a zero-bias junction of w-Al0.67Sc0.33N(0001) with Ti-terminated TiN(111) on both sides (8 cation planes thick, ordered alloy with zigzag chains of the rarer cation, rock-salt TiN strained to fit the film, abrupt single-domain model, with Nb in place of the metal of the electrode's first plane at its top interface, polarized away from the top interface, at the interface that the polarization points toward) was studied in r2SCAN+rVV10 (remark: not checked against measurements; the electrode is strained by up to 5.6%), where its areal density of Sc(film)–Ti(electrode) contacts equals 25.3 per nm², its length of the shortest contact between scandium in the film and titanium in the electrode equals 2.78 angstrom, its average Sc(film)–Ti(electrode) bond length equals 3.67 angstrom, its areal density of Al(film)–Ti(electrode) contacts equals 21.7 per nm², its length of the shortest contact between aluminum in the film and titanium in the electrode equals 2.99 angstrom and its average Al(film)–Ti(electrode) bond length equals 3.01 angstrom.